Calculated properties

Calculations on intermetallic MgPt₂ [Pnma, #62] with r2SCAN yield an average volume per atom of 15 Å³ per atom.